Calculated properties

Crystal; Space group; Method; Colour CIELAB (L*); Colour CIELAB (a*); Colour CIELAB (b*); Colour CIELAB (C*)
Ga3Pd2La3; P-62m, no. 189; DFT (r2SCAN); 80; 3; 5; 6
CaSrB12; Fm-3m, no. 225; DFT (r2SCAN); 62; -3; -5; 6